First-principles data

With r²SCAN+rVV10, we obtain for the reaction Si-H* + AlEt3 → Si-Et* + AlHEt2 (ligand's swap with surface hydrogen) on Si(100)-(2×1), with one H on each dimer atom (1.18 nm² cell) (remark: not checked against measurements) an adsorption energy before reaction (negative if bound) of -0.67 eV, a reaction energy (from the separated reactants to the separated products) of -0.10 eV, a reaction energy (from the separated reactants to the separated products, at the best site found) of -0.15 eV, a reaction energy (from the separated reactants to the adsorbed products, before desorption) of -0.64 eV and a desorption energy of the gaseous product of 0.55 eV.